Calculated properties

Task: estimate the r2SCAN result for Zr3ZnIn2 (P4/mmm).
Answer: density of states N(E) averaged over approximately EF ± 0.4 eV 0.715 states/eV per atom

Task: estimate the r2SCAN result for potassium substituting for barium (K_Ba) in BaSr3Pd (Pm-3m) (1/8 substitution).
Answer: density of states N(E) averaged over approximately EF ± 0.4 eV 0.827 states/eV per atom